a vacuum-separated Hf0.5Zr0.5O2 (100) slab containing 8 cation planes and constructed from the non-centrosymmetric orthorhombic structure (space group Pca2_1) (P along c, Hf and Zr ordered on alternate planes, F substituted for 2 O per 26 Å² on each face, 2 F per O removed) was studied in r2SCAN+rVV10 (remark: not checked against measurements), where its separation of cation layers 1 and 2 (layer 1 at the face with positive polarization charge) equals 2.647 Å, its separation of cation layers 2 and 3 (layer 1 at the face with positive polarization charge) equals 2.625 Å, its separation of cation layers 3 and 4 (layer 1 at the face with positive polarization charge) equals 2.625 Å, its separation of cation layers 4 and 5 (layer 1 at the face with positive polarization charge) equals 2.625 Å, its separation of cation layers 5 and 6 (layer 1 at the face with positive polarization charge) equals 2.625 Å and its separation of cation layers 6 and 7 (layer 1 at the face with positive polarization charge) equals 2.625 Å.
a free-standing ZrO2 slab (parent phase: monoclinic P21/c, orientation: (100), cation layers: 6) (exchange of one O for 2 Cl on both faces, 1 per face per 28 Å² cell) was studied in r2SCAN+rVV10 (remark: not checked against measurements), where its interlayer spacing between cation layers 1 and 2 (numbered from the surface, averaged over both faces) equals 2.292 Å, its interlayer spacing between cation layers 2 and 3 (numbered from the surface, averaged over both faces) equals 2.805 Å and its interlayer spacing between cation layers 3 and 4 (numbered from the surface, averaged over both faces) equals 2.267 Å.